First-principles data

We ran DFT (PBEsol) on Al2Ti [Immm] (remark: without LO-TO splitting) and found that its maximum zone-center phonon frequency (no LO-TO splitting) is 318 1/cm. When CoW2 [Fm-3m] is calculated with DFT (PBEsol) (remark: without LO-TO splitting), the maximum zone-center phonon frequency (no LO-TO splitting) is 188 1/cm. When Ir2RhPt [P4mm] is calculated with DFT (PBEsol), the elastic modulus C13 is 234.8 GPa, the elastic modulus C33 is 510.7 GPa, the elastic modulus C44 is 194.5 GPa, the orientationally averaged unscreened plasma frequency is 7.791 eV, the in-plane Drude plasma frequency is 8.242 eV and the c-axis unscreened plasma energy is 6.800 eV. When cubic boron monoarsenide [F-43m] (-3% biaxial strain parallel to (001)) is calculated with DFT (PBE), the CBM effective mass is 0.29 m0. When fcc Ir [Fm-3m] is calculated with DFT (PBEsol), the electron-phonon coupling constant λ is 0.398 and the electronic mean free path at room temperature is 9.118 nm. Measurements on it find an electron–phonon coupling constant of 0.34 (by McMillan's formula, from Tc and Debye temperature with mu* = 0.13). When 2H-SiC [P63mc] (at 1.5 GPa) is calculated with DFT (PBEsol), the volume strain εV is -0.660 %. We ran PET-OMAD-S (machine-learned potential) on L12 Pt3Sn [Pm-3m] (at 12 GPa) and found that its K0 is 277 GPa. We ran DFT (PBEsol) on Ga2AlN3 [P3m1] (+1% biaxial strain parallel to (0001)) and found that its total energy per atom referenced to zero strain is 2.993 meV/atom and its average in-plane stress (tensile positive) is 4.417 GPa. We ran DFT (PBEsol) on NaCl-type sodium bromide and found that its volumetric mass density is 3.276 g/cm³, its nearest-neighbor distance averaged over all atoms is 2.965 Å, its cell parameter a is 5.931 Å and its ⟨dNN⟩ (Br site, 6-fold coordination) is 2.965 Å. When NaBr (Fm-3m) is measured, the density is 3.203 g/cm³ (rock salt, 298 K, X-ray density) and a = 5.97 Å (rock-salt, 298 K). We ran MACE-MPA-0 (machine-learned potential) on HfZr2N3 [I4/mmm] and found that its elastic modulus C44 is 104.0 GPa, its νH is 0.288, its polycrystalline longitudinal elastic wave velocity vl is 6.807 km s⁻¹, its vt (polycrystal) is 3.714 km s⁻¹ and its Debye temperature from elastic constants is 537.9 K. We ran PBE+SOC on rock-salt SrS [Fm-3m] (+3% shear strain between [001] and [110]) (remark: doubtful) and found that its CBM effective mass is 0.41 m0. We ran PET-OMAD-S (machine-learned potential) on indium monoiodide [Cmcm] and found that its enthalpy of formation is -0.55 eV per atom. Experimentally, it has a formation enthalpy of -0.6027 eV/atom (298 K).